At the rev-vdW-DF2//r²SCAN+rVV10 level, atomic N adsorbed on AlN(0001), with NH2 on three in four of the top Al atoms and NH3 on the rest (1.00/nm² coverage) (remark: not checked against measurements; the slab has an unscreened polarization field; at best metastable, as a reacted form is lower in r2SCAN+rVV10) shows an adsorption energy (negative if bound) of -1.26 eV and an adsorption energy (against half a free N2 molecule) of 3.90 eV.

According to B2GP-PLYP-D3(BJ)//ωB97X-D3(BJ), the gas-phase dissociation TaCl4(OiPr) → TaCl3(OiPr) + Cl (remark: not checked against measurements) has a bond dissociation energy at 0 K of 4.04 eV.

According to DFT (r2SCAN), off-center O on Si's site in MoSi2 in I4/mmm (remark: not checked against measurements) has a formation energy relative to that of O's most stable site (extreme Mo-rich limit, where a native defect costs no energy) of 0.00 eV, a formation energy relative to that of O's most stable site (extreme Si-rich limit, where a native defect costs no energy) of 5.03 eV and a formation energy relative to that of O's most stable site (chemical potentials midway between their two extremes) of 0.60 eV.

According to a collision-limit estimate on r²SCAN-D4//PBE0-D3(BJ), the gas-phase reaction CoI2 → CoI + I (remark: not checked against measurements; spin-orbit coupling is treated only roughly) has a log10 of an upper bound on the high-pressure rate constant in s⁻¹ (200 °C) of -16.4, a log10 of an upper bound on the high-pressure rate constant in s⁻¹ (300 °C) of -10.7 and a log10 of an upper bound on the high-pressure rate constant in s⁻¹ (400 °C) of -6.7.